* rock-salt TiN (space group Fm-3m): PBEsol N(E) within ~0.2 eV of EF 0.422 states/eV per atom, average band velocity magnitude at EF 7.069 10⁵ m/s
* lanthanum aluminum germanide (space group #109): PBEsol (remark: doubtful) N(E) within ~0.2 eV of EF 0.176 states/eV per atom
* NiCoFe2 (space group #47): PBEsol (remark: doubtful) N(E) within ~0.2 eV of EF 1.072 states/eV per atom, spin polarisation of the electronic states near the Fermi level -38.46 %
* beta-Sn (space group I41/amd), (110) surface, 6.3 Å film: LDA (remark: doubtful) N(E) within ~0.2 eV of EF 0.913 states/eV per atom
* Mn3CdTe4 (10-10) (space group #164), d_slab = 7.3 Å: RPBE (remark: not the ground state) N(E) within ~0.2 eV of EF 0.620 states/eV per atom, spin polarisation of the electronic states near the Fermi level 15.61 %, highest spin magnetic moment among all atomic sites 4.186 Bohr magnetons
* α-CTa2: PBEsol N(E) within ~0.2 eV of EF 0.233 states/eV per atom, average band velocity magnitude at EF 4.379 10⁵ m/s
* MoTiCS (11-20) (space group #187), d_slab = 8.0 Å: PBE N(E) within ~0.2 eV of EF 0.627 states/eV per atom
* BiLi (110) (space group #123), d_slab = 7.1 Å: PBEsol (remark: doubtful) N(E) within ~0.2 eV of EF 0.501 states/eV per atom